{"formula": "gaseous TiCl3(NEtMe)⁻", "case": "doublet, anion of: trichloro(ethylmethylamido)titanium", "xc": "ωB97X-D3(BJ)", "titanium–chlorine distance (centre to ligand) [angstrom]": 2.320, "R_Ti–N [angstrom]": 1.897, "smallest angle between two Ti–Cl bonds at the same Ti atom [degrees]": 109, "θ_max(Cl–Ti–Cl) [degrees]": 115, "minimum bond angle θ(Cl–Ti–N) [degrees]": 105, "widest angle at titanium between Ti–Cl and Ti–N bonds [degrees]": 111}
{"formula": "C-doped Si (Fd-3m, 7.7×10²⁰ cm⁻³, 1.56 at.% substitutional C)", "case": "neutral dopants arranged periodically, fixed undoped r2SCAN cell, without spin-orbit interaction", "xc": "TASK on r2SCAN geometries", "remark": "not checked against measurements", "impurity scattering potential for electrons (rms matrix element times cell volume) at q = 0.58 Å⁻¹ and 0.04 eV from the conduction band edge [eV Å³]": 33}
{"formula": "the gas-phase reaction IrCp(CO)2 → IrCp(CO) + CO", "xc": "PBE0-D3(BJ)", "remark": "not checked against measurements; a ground state's spin is unsure", "ΔH_rxn at 298 K [kJ mol⁻¹]": 298.5, "molar reaction entropy at 298 K, 1 bar [J/(mol K)]": 167}
{"formula": "one rhodium atom on a suspended hexagonal BN single layer with one boron monovacancy", "xc": "RPBE on r2SCAN+rVV10 geometries", "remark": "not checked against measurements; leaving the opening costs more", "through-sheet diffusion barrier from where the atom lands [eV]": 2.64}
{"formula": "tetragonal (P42/nmc) Hf0.5Zr0.5O2 with Gd on 3.12% of the cation sites, Ga on 3.12% of the cation sites and compensating vacancies on 1.56% of the O sites", "case": "stress-free, one quasi-random Hf15Zr15GdGaO63 cell", "xc": "HSE06 hybrid DFT", "remark": "not checked against measurements; the tetragonal cell is distorted, and is tetragonal only on average", "⟨ε_∞⟩": 4.51}
{"formula": "Si", "sg": "Fd-3m", "case": "slip by 1/2[1-10] on (111), in the shuffle set, under 3% compressive strain along the plane's normal, counting the work against that constant stress", "xc": "HSE06 on r2SCAN geometries", "remark": "not checked against measurements", "unstable stacking-fault energy, also relaxed sideways [mJ/m²]": 1758}
{"formula": "Langmuir–Hinshelwood step Si₂H₆* + Cl* → SiH₃SiH₂* + HCl* on the Si termination of RhSi(011) (structure type MnP, lattice constants b < a < c)", "xc": "RPBE//rev-vdW-DF2", "remark": "a lower minimum lies just before the saddle; further bonds break past the saddle", "ΔE‡ from the separately adsorbed reactants [eV]": 1.23}
{"formula": "gaseous Se(CF3)", "case": "name: (trifluoromethyl)selenium", "xc": "PBE0-D3(BJ)//ωB97X-D3(BJ)", "remark": "not checked against measurements", "IE_v [eV]": 10.14, "IP_ad [eV]": 9.88, "vertical electron affinity (VEA) [eV]": 2.69, "adiabatic electron affinity E_ea [eV]": 2.85, "vertical detachment energy of the anion [eV]": 3.04}
{"formula": "isolated neutral Cr–Os atom pair", "case": "lowest state found, impact parameter b = 0, vs. E_cm", "xc": "scalar-relativistic ωB97M-V", "remark": "not checked against measurements; lacks spin-orbit coupling, which matters here", "r_min(E = 1 eV) [angstrom]": 1.702, "r_min(E = 3 eV) [angstrom]": 1.585, "r_min(E = 10 eV) [angstrom]": 1.437, "r_min(E = 30 eV) [angstrom]": 1.264, "r_min(E = 100 eV) [angstrom]": 1.048}
{"formula": "amorphous mixed oxide of indium, gallium and zinc in the atomic proportions 5:1:3", "case": "In atom (bonded to 6 O at 2.15 to 2.23 Å), quenched structure 1, no defects", "xc": "r2SCAN meta-GGA", "remark": "such values missed their lab check, which had only other elements; a learned potential made the glass", "¹¹⁵In NQCC (C_Q) [MHz]": -79, "electric-field-gradient (EFG) asymmetry η": 0.46}
{"formula": "CsCu₄Se₃", "sg": "P4/mmm, no. 123", "case": "cell and coordinates from the r²SCAN meta-GGA", "xc": "r2SCAN + SOC + Boltzmann transport with a constant relaxation time", "remark": "the same calculation in r2SCAN missed its lab check on Hall coefficients for a constant mean free path; so anisotropic that a polycrystal's value can lie far from the mean", "weak-field ordinary Hall coefficient at 295 K with the magnetic field along the a axis [×10⁻¹⁰ m³/C]": 7.53, "R_H (ordinary, B → 0, B ∥ c, T = 295 K, negative if electron-like) [×10⁻¹⁰ m³/C]": 5.02, "orientationally averaged weak-field ordinary Hall coefficient at 295 K [×10⁻¹⁰ m³/C]": 6.70}
{"formula": "4H-CSi", "case": "B–B defect pair (B(C)–B(C)), minimum-energy configuration at every charge state", "xc": "HSE06 hybrid DFT", "remark": "not checked against measurements", "V_rel (q = 0) [Å³]": 8.5, "slope of the defect formation energy versus biaxial strain in the (001) plane (tensile positive) for charge state 0 [meV/%]": -110, "rate of change of the formation energy with uniaxial-stress tensile strain along [100], q = 0, lowest value over orientations [meV/%]": -131, "dE_f/dε for uniaxial stress ∥ [100] (ε > 0 in tension, q = 0, max. over orientations) [meV/%]": 132}
{"formula": "α-Al2O3", "sg": "R-3c", "case": "Mg on Al's site next to a vacancy of Al, charge -1, spin 1/2, about C1 symmetry, nucleus: Mg with 5 O at 1.90 to 2.07 Å, part of the defect, 3.74 Å from the atom with the most spin", "xc": "DD-PBE0 on HSE06 geometries", "remark": "the ground state is unsure", "²⁵Mg quadrupolar coupling constant C_Q [MHz]": 10.2, "Voronoi atomic spin population ρ [electrons]": 0.000}
{"formula": "monoclinic HfO₂", "case": "Rh interstitial (Rhᵢ), N↑ − N↓ equivalent to 1 μB at q = +4 and 0 μB at q = +3", "xc": "DD-r2SCAN", "remark": "an unsure charge correction; the host also self-traps holes; such values missed their lab check", "optical ionization energy (vertical) for hole detrapping from charge +4 [eV]": 1.43}
{"formula": "β-Si3N4(0001) with 6.0 NH2 and 6.0 NH per nm²", "case": "reaction N-SiH3* + NH2 → N-SiH2* + NH3 (hydrogen abstraction by a radical; following N-H* + SiH3(NiPr2) → N-SiH3* + HNiPr2; the grafted Si is bonded to one NH of the surface), 1.50 nm² cell", "xc": "RPBE//r2SCAN+rVV10", "remark": "not checked against measurements; no other adsorption site was searched", "adsorption energy E_ads of the reactant (negative = exothermic) [eV]": 0.02}
{"formula": "non-crystalline HfF₄", "case": "reaction Hf(hfac)* + F* + Hhfac(g) → Hf(hfac)2* + HF(g) at a top Hf atom (originally bonded to 6 F), 1.39 nm² surface cell", "xc": "ωB97M-V//r2SCAN+rVV10", "remark": "not checked against measurements; a state may be metastable; one site of one small amorphous model", "ΔE of ligand uptake [eV]": -0.44}
{"formula": "reaction N2* → 2 N* on Si-terminated hexagonal MoSi2(10-11)", "xc": "harmonic transition-state theory on optB88-vdW//rev-vdW-DF2", "remark": "the same calculation in rev-vdW-DF2 missed its lab check on barriers", "log10 k_b (s⁻¹ per site, unit coverages) at 300 °C": -1.3, "log10 of the reactive uptake coefficient per gas-surface collision at T = 300 °C": -8.5}
{"formula": "the reaction IrF* → Ir* + F* on Ir(111) precovered with 16.5 Si per nm²", "case": "1.03 nm² cell", "xc": "rev-vdW-DF2", "remark": "this method puts whole depositions too far uphill; the surface itself rearranges; the layer rearranges into a lower form than its reference; the layer has a lower arrangement that the search missed; the layer is metastable", "reaction energy for separately adsorbed reactants and products [eV]": -1.53}
{"formula": "SnF4(001)", "case": "ligand transfer F* + Si(CH3)4 → CH3* + SiF(CH3)3, which hands CH3 to a top Sn atom (originally bonded to 6 F), 1.65 nm² cell", "xc": "r2SCAN+rVV10", "r(C–Sn) for the newly formed bond, product [angstrom]": 2.10}
{"formula": "Ni cluster of 3 atoms on θ-TaN(0001) with the next N layer fully replaced by NH", "case": "most stable three-dimensional or standing geometry", "xc": "DFT (PBEsol)", "remark": "an idealized termination", "d_min(Ni-Ni) in the cluster [angstrom]": 2.28, "shortest adsorbate–N(surface) distance [angstrom]": 1.87, "net Bader charge of the cluster [e]": 0.54, "total Hirshfeld spin moment of the cluster [μB]": 2.1, "adhesion energy relative to the free cluster frozen in its supported geometry (positive = bound) [eV]": 4.06}
{"formula": "gaseous SnMe3(OMe)", "case": "name: methoxotrimethyltin", "xc": "ωB97M-V//ωB97X-D3(BJ)", "remark": "the ion is at best metastable", "Sn(5p) character of the attached electron's orbital at the anion's equilibrium geometry [%]": 39, "Sn(5s) character of the attached electron's orbital at the anion's equilibrium geometry [%]": 19, "C(2p) character of the attached electron's orbital at the anion's equilibrium geometry [%]": 14, "O(2p) character of the attached electron's orbital at the anion's equilibrium geometry [%]": 12, "H(1s) character of the attached electron's orbital at the anion's equilibrium geometry [%]": 5, "C(2s) character of the attached electron's orbital at the anion's equilibrium geometry [%]": 4}
{"formula": "NTi", "sg": "Fm3̄m, no. 225", "case": "close-packed A-type step (square microfacet) on the N-terminated (111) surface, unreconstructed single-layer step, vicinal (335) surface, terrace width 9.5 Å, most stable edge termination in PBEsol at mid-range chemical potentials, lowest-coordinated atom 3-fold N, deficit of 0.33 N atoms per period relative to bulk plus terraces", "xc": "r2SCAN+rVV10 on rescaled PBEsol geometries", "remark": "such dipoles came out smaller than the few measured ones", "step dipole per period along the edge (positive values lower the work function) [D]": 1.133}
{"formula": "polar orthorhombic (Pca21) Hf0.5Zr0.5O2 with Te on 6.25% of the cation sites", "case": "stress-free, one quasi-random Hf15Zr15Te2O64 cell", "xc": "HSE06 hybrid DFT", "remark": "not checked against measurements", "unit-cell parameter a [angstrom]": 5.281, "b-axis lattice parameter [angstrom]": 5.063, "c-axis lattice constant [angstrom]": 5.084}
{"formula": "non-crystalline CaMgSi₂O₆", "case": "reaction Si-O + H2O → Si-OH + H-O of one molecule with one Si-O bond, breaking one 1.7 Å bond, chosen for its low saddle-point energy, between an attacked Si with 5 O ligands and a leaving O linking 2 Si at an angle of 126°", "xc": "r2SCAN on r2SCAN+rVV10 geometries", "remark": "the same calculation in r2SCAN+rVV10 missed its lab check on reaction energies; a learned potential made the glass; other bonds change too; the search is unsure in glasses with a metal", "E(product) − E(empty glass) − E(free molecule) [eV]": -0.65}
{"formula": "gaseous Ru(chd)⁻", "case": "anion of: (1,3-cyclohexadiene)ruthenium", "xc": "ωB97M-V//ωB97X-D3(BJ)", "ground-state spin multiplicity (2S + 1)": 2}
{"formula": "Y- and Ta-codoped o-Hf₀.₅Zr₀.₅O₂ (Pca2₁), Y at 12.5% and Ta at 12.5% of the cation sublattice", "case": "0 GPa, Hf₁₂Zr₁₂Y₄Ta₄O₆₄ quasirandom supercell, single configuration", "xc": "r2SCAN+rVV10", "remark": "not checked against measurements", "B_VRH [GPa]": 204, "shear modulus (Voigt–Reuss–Hill average) [GPa]": 108}
{"formula": "clean Ru(0001) surface", "case": "reaction [CH3O3S]* + HfCl4 → Cl* + [CH3O3S]HfCl3* at a full inhibitor layer of methanesulfonic acid (bound by MeSO3H → CH3SO3* + ½ H2; 5.7 per nm²), less one molecule per cell,, 1.57 nm² supercell", "xc": "optB88-vdW//r2SCAN+rVV10", "remark": "not checked against measurements", "ΔE, separated reactants → adsorbed products [eV]": -2.23}
{"formula": "gaseous HfBr3⁻", "case": "singlet, anion of: hafnium tribromide", "xc": "ωB97X-D3(BJ)", "hafnium–bromine distance (centre to ligand) [angstrom]": 2.526, "smallest angle between two Hf–Br bonds at the same Hf atom [degrees]": 119, "θ_max(Br–Hf–Br) [degrees]": 121}
{"formula": "bare W(110)", "case": "reaction [C6H13S]* + Hf(NMe2)4 → NMe2* + [C6H13S]Hf(NMe2)3 (Hf(NMe2)4 = tetrakis(dimethylamido)hafnium) at a full inhibitor layer of hexanethiol (bound by HexSH → C6H13S* + ½ H2; 6.1 per nm²), less one molecule per cell,, 1.48 nm² cell, gas at 10 Pa", "xc": "transition-state theory on r2SCAN+rVV10", "remark": "not checked against measurements; from a constrained structure, not a true saddle; the reference layer relaxed to a lower form; with estimated vibrations", "log10 of the first-order pre-exponential factor for reaction of the adsorbed species in s⁻¹ at 250 °C": 8.5, "log10 k_fwd (k_fwd in s⁻¹, adsorbed reactant) at 250 °C": -51.6}
{"formula": "tetragonal (P42/nmc) Hf0.5Zr0.5O2 with Ga on 6.25% of the cation sites and compensating vacancies on 1.56% of the O sites", "case": "clamped to the polar phase's (111) plane at +1% biaxial strain, in its own lowest orientation, one quasi-random Hf15Zr15Ga2O63 cell", "xc": "r2SCAN meta-GGA", "remark": "the same calculation in r2SCAN+rVV10 missed its lab check; the tetragonal cell is distorted, and is tetragonal only on average", "ΔE relative to the polar Pca2_1 film [meV per formula unit]": 14.3}
{"formula": "La-doped m-Hf₀.₅Zr₀.₅O₂ (P21/c), 6.25 cat% La, with 1.56% compensating O vacancies", "case": "on a (001) polar-phase template at -1% epitaxial strain, in its own energetically favored orientation, one Hf₁₅Zr₁₅La₂O₆₃ quasirandom configuration", "xc": "DFT (PBEsol)", "remark": "not checked against measurements", "short lattice constant of the pseudocubic cell [angstrom]": 5.010, "b_pc (a_pc ≤ b_pc ≤ c_pc) [angstrom]": 5.219, "pseudocubic long-axis length [angstrom]": 5.327}
{"formula": "amorphous InGaZnO4 (cooled at 3 K/ps)", "case": "Zn atom (with a share of the trapped electrons; neighbours O at 1.97, 2.03 and 2.18 Å; nearest metal Ga at 2.44 Å; 1.89 Å from the defect) at an O vacancy holding one H (charge -1; as H on metal; the missing O was bonded to 1 In, 1 Ga and 2 Zn; nearest metals Ga at 1.7 Å, Zn at 1.9 Å, In at 2.4 Å, Zn at 2.5 Å and Ga at 3.5 Å)", "xc": "r2SCAN meta-GGA", "remark": "not checked against measurements; a learned potential made the glass; it may ionize in a larger cell; metals trap two of the electrons, and in HSE06 such forms are almost never as stable as charge +1; without the cell's charged background, about 0.2 eV higher per unit of positive charge; with the core hole its sign may differ", "initial-state contribution to the Zn 1s binding energy shift from the average over Zn atoms in the defect-free film [eV]": 0.18, "initial-state Zn 1s core-level binding energy shift relative to the same atom in the defect-free structure [eV]": 0.19}